Simulation summary

CuCoTiS4 [Imma]; DFT-r2SCAN; sunlight absorbed by an opaque piece 59 %; daylight through a 10 nm film 30 %; width of hyperbolic range 0.00 eV; mean interband ε2 from 800 to 2500 nm 12
Ba2SrCaAu [P4/mmm]; DFT-r2SCAN; wavelength (dip in reflectance) 420 nm; reflectance (dip in reflectance) 43 %